First-principles data

With r2SCAN+rVV10, we obtain for a film of I-43d Cu15Si4 (110) on P4_2/mnm molybdenum dioxide (100), lattice match 2 a work per unit area to separate the interface into two free surfaces of 1.28 J/m², a shortest interatomic distance across the interface of 1.88 angstrom and a Φ(Cu15Si4) − Φ(MoO2) of -1.64 eV.
With r2SCAN+rVV10, we obtain for monolayer GeSe on Al(110) (remark: the sheet didn't stay whole) a work of separation without relaxation of 1.30 J/m², a vertical distance between the monolayer and the surface of 2.51 angstrom, a work function Φ of the contact of 4.10 eV and a vacuum level change (sheet-covered minus bare surface) of 0.0814 eV.
Calculations on F-43m silicon carbide (110) with a Fm-3m copper (110) overlayer with r2SCAN+rVV10 with HSE06 band edges (remark: this method failed a lab check: a barrier's change between two metals on one substrate) yield an electron injection barrier of 0.748 eV and a hole injection barrier of 1.48 eV. Measurements on Cu on SiC find a Schottky barrier for electrons of 1.3 eV (300 K, n-type; average where reported values spread). Measurements on Cu on SiC (6H) find a Schottky barrier for holes of 1.53 eV (single crystal, (0001) face, p-type, interface formed at 400 C, capacitance-voltage).
With r2SCAN+rVV10, we obtain for a film of Fm-3m silver (111) on F-43m gallium phosphide (111)B (remark: this method failed a lab check: work of separation) a work per unit area to separate the interface into two free surfaces of 1.45 J/m².
Calculations on I-42m NiSi3P4 (100) with an Im-3m niobium (100) overlayer with r2SCAN+rVV10 with HSE06 band edges (remark: this method failed a lab check: a barrier's change between two metals on one substrate) yield an electron injection barrier of 0.422 eV and a hole injection barrier of 0.491 eV.
Calculations on the interface of In0.9375Al0.0625As0.6875Sb0.3125 with In0.3125Ga0.6875As0.1875Sb0.8125 on In0.25Ga0.75Sb(001) with HSE06 + spin-orbit coupling yield a conduction-band offset (In0.3125Ga0.6875As0.1875Sb0.8125 minus In0.9375Al0.0625As0.6875Sb0.3125) of 0.373 eV, a valence-band offset (In0.9375Al0.0625As0.6875Sb0.3125 minus In0.3125Ga0.6875As0.1875Sb0.8125) of -0.282 eV, a theoretical E_g(In0.9375Al0.0625As0.6875Sb0.3125) of 0.0751 eV and a theoretical E_g(In0.3125Ga0.6875As0.1875Sb0.8125) of 0.166 eV.
Calculations on Fm-3m BaO(100) on P4/nmm CaHBr(001), fit 2 with r2SCAN+rVV10 with HSE06 band edges yield a valence-band offset (BaO minus CaHBr) of 3.49 eV and a conduction-band offset (BaO minus CaHBr) of 1.57 eV.
With r2SCAN+rVV10 with HSE06 band edges, we obtain for PtTeS on HfS2 a conduction-band offset (PtTeS minus HfS2) of -0.388 eV.
Calculations on a film of Fm-3m platinum (100) on Fm-3m palladium (100), lattice match 3 with r2SCAN+rVV10 yield a work per unit area to separate the interface into two free surfaces of 4.62 J/m², a shortest interatomic distance across the interface of 2.75 angstrom and a Φ(Pt) − Φ(Pd) of 0.674 eV.
Calculations on a film of Fm-3m iridium (100) on Pnnm chromium tetraboride (101), lattice match 2 with r2SCAN+rVV10 yield a work per unit area to separate the interface into two free surfaces of 4.89 J/m², a shortest interatomic distance across the interface of 2.09 angstrom and a Φ(Ir) − Φ(CrB4) of 0.387 eV.
With r2SCAN+rVV10, we obtain for a film of Fd-3m TiW (100) [bcc (100)] on P4_12_12 silica (001) a shortest interatomic distance across the interface of 1.87 angstrom.
With HSE06 + spin-orbit coupling, we obtain for the interface of gallium arsenide with Al0.25Ga0.75As0.625P0.375 on GaAs(001) a conduction-band offset (Al0.25Ga0.75As0.625P0.375 minus GaAs) of 0.286 eV, a valence-band offset (GaAs minus Al0.25Ga0.75As0.625P0.375) of 0.257 eV, a theoretical E_g(GaAs) of 1.30 eV and a theoretical E_g(Al0.25Ga0.75As0.625P0.375) of 1.85 eV.